With r2SCAN+rVV10, we obtain for the reaction Cl* + aniline → NHPh* + HCl on chlorinated (-111) face of monoclinic-phase HfO₂ with 2.3 singly coordinated and 6.9 bridging Cl ligands per nm² (1.31 nm² cell) (remark: includes the strain of a crowded layer) a length of the new N-Hf bond in the product of 2.07 angstrom.